Computed values

crystal; space group; case; functional; remark; computed band gap E_g [eV]
CdGa2Te4; R-3m; on the lattice of MgGa2Te4; HSE06+D3(BJ); doubtful; 0.43
Ag4NaBr5; I4/mmm, tetragonal; fixed NaAg4Cl5 cell; GFN1-xTB (tight binding); -; 1.74
Ir6Zn3AlGa2; Immm; -; MS-B86bl; -; 0.00
Al2Ga3N2As3; I-4m2, tetragonal; -; r²SCAN+SOC; -; 0.00